Computed values

formula	symmetry	system	functional	surface energy per unit area [J m-2]
fluorite-type PtGa2	Fm-3m	(100) surface, ending in half a plane of Pt over 2 Ga	r2SCAN meta-GGA	1.5
ZnNi4O5	Immm	(010) surface, ending in ZnNi4O5 over ZnNi4O5	r2SCAN+U	1.1
triclinic C2H20CuLi2N6O22P6	P-1	(10-1) facet, terminated by O (out of HNO2) over O (out of HP2O3), H (out of HO), H, O (out of HO), H, HP2O2 (out of HP2O3), HNO (out of HNO2) and O	r2SCAN+rVV10	0.4
CoAsS	Pca21	(100) surface, ending in AsS over 2 Co	r2SCAN meta-GGA	1.2